Computed values

- rhombohedral NbMn2C2 (R-3m, #166): DFT-r2SCAN ΔH_f -0.23 eV per atom
- rhombohedral Cu2FeRh3O7 (R3m, #160): r2SCAN+U V/N 11.5 Å3/atom
- tetragonal ordered Sn0.25Ge0.5Si0.25 (I-42d, #122): DFT-r2SCAN net magnetic moment μ 0.00 μ_B/atom
- triclinic Fe8B15C (P1, #1): DFT-r2SCAN calculated energy band gap 0.00 eV
- tetragonal BaGdO (P4/nmm, #129): DFT-r2SCAN (remark: the magnetic order is undecided) net magnetic moment μ 0.11 μ_B/atom
- triclinic W2CrCu3 (P1, #1): DFT-r2SCAN calculated energy band gap 0.00 eV
- ScB (R-3m): DFT-r2SCAN ΔH_f -0.67 eV per atom
- orthorhombic Lu2NiO5 (Pbam, #55): r2SCAN+U net magnetic moment μ 0.00 μ_B/atom
- monoclinic Sc2Au3P4 (C2/m, #12): r2SCAN+rVV10 V/N 17.1 Å3/atom
- Ga3Bi5 (C2/m): r2SCAN+rVV10 ΔH_f 0.03 eV per atom
- monoclinic Ca3RhBi3 (P21/m, #11): DFT-r2SCAN density 6.77 g/cm³, ΔE vs. competing phases 64 meV per atom, energy of cohesion 3.42 eV per atom, electronic DOS g(E_F) 0.44 per eV per atom
- monoclinic Tc2OBr2Cl4 (C2/m, #12), element: Tc: r2SCAN+U+V (U and V by linear response) highest r2SCAN+U+V on-site magnetic moment 1.50 μ_B
- cubic Cs2ZrMoO6 (Fm-3m, #225): DFT-HSE06 calculated energy band gap 2.57 eV
- tetragonal AgCu2PO4 (P4/nmm, #129): r2SCAN+rVV10 V/N 11.4 Å3/atom
- BiCo2GaO5 (Pca21): r2SCAN+U+rVV10 calculated minimum direct energy gap 1.51 eV
- Al4Si2C5 (R-3m): r2SCAN+rVV10 bulk modulus B_0 188 GPa